Compound & Space group & Method & Mean free path of electrons at 300 K in r2SCAN [nm] \\
\hline
Al$_3$Hf$_4$ & P6/mmm & phonons alone in r²SCAN, at 300 K & 12.1 \\
Cd$_2$Pd$_2$Sr & I4/mmm & phonons alone in r²SCAN, at 300 K & 21.1 \\
ThGa2 & I41/amd & phonons alone in r²SCAN, at 300 K & 29.9 \\
PtLi$_2$H$_3$ & Immm & phonons alone in r²SCAN, at 300 K & 22.5 \\
Pd$_3$SrH$_2$ & R$\bar{3}$m & phonons alone in r²SCAN, at 300 K & 19.0 \\
IrSr$_2$H$_4$ & I4/mmm & phonons alone in r²SCAN, at 300 K & 12.6 \\
BeMgSi & P$\bar{6}$m2 & phonons alone in r²SCAN, at 300 K & 10.3 \\
Zn$_2$BeNi$_2$ & I4/mmm & phonons alone in r²SCAN, at 300 K & 18.2 \\
B2 YRh & Pm-3m & phonons alone in r²SCAN, at 300 K & 28.4 \\
Tc$_2$MoZr & Fm$\bar{3}$m & phonons alone in r²SCAN, at 300 K & 20.5 \\
ordered Mg$_{0.5}$Cd$_{0.5}$Pt & P4/mmm & phonons alone in r²SCAN, at 300 K & 32.9 \\
ScPd5H2 & Cmmm & phonons alone in r²SCAN, at 300 K & 9.2 \\
cubic Laves phase Au$_2$Na & - & phonons alone in r²SCAN, at 300 K & 15.1 \\
ordered TiZnGa$_{0.5}$Al$_{1.5}$ & Cmmm & phonons alone in r²SCAN, at 300 K & 20.5 \\
half-Heusler AuLiSb & - & phonons alone in r²SCAN, at 300 K & 9.7 \\
SnCuLi & P6$_3$/mmc & phonons alone in r²SCAN, at 300 K & 9.3 \\
Ca2Zn2I & P63/mmc & phonons alone in r²SCAN, at 300 K & 6.9 \\
Pt2TeSe & R3m & phonons alone in r²SCAN, at 300 K & 7.8 \\
PdYbH$_3$ & Pm$\bar{3}$m & phonons alone in r²SCAN, at 300 K & 20.7 \\
V6IrSi & Pm-3 & phonons alone in r²SCAN, at 300 K & 1.6 \\
Ni$_2$YbP$_2$ & I4/mmm & phonons alone in r²SCAN, at 300 K & 11.7 \\
In$_4$NiSr & Cmcm & phonons alone in r²SCAN, at 300 K & 10.4 \\
Y$_2$P & R$\bar{3}$m & phonons alone in r²SCAN, at 300 K & 5.6 \\
C15 Be$_2$Cu & - & phonons alone in r²SCAN, at 300 K & 30.6 \\
Ca2RhH4 & I4/mmm & phonons alone in r²SCAN, at 300 K & 8.5 \\
InY$_3$H$_4$ & P4/mmm & phonons alone in r²SCAN, at 300 K & 9.1 \\
LaYSi2H2 & Amm2 & phonons alone in r²SCAN, at 300 K & 15.4 \\
InPd$_5$Ge & P4/mmm & phonons alone in r²SCAN, at 300 K & 20.9 \\
Hf$_3$Te$_2$ & I4/mmm & phonons alone in r²SCAN, at 300 K & 5.5 \\
InTi$_4$B$_2$C$_2$ & R3m & phonons alone in r²SCAN, at 300 K & 23.2 \\
PtSrN & P4$_2$/mmc & phonons alone in r²SCAN, at 300 K & 34.0 \\
Tl$_2$Pd$_3$S$_2$ & R$\bar{3}$m & phonons alone in r²SCAN, at 300 K & 4.1 \\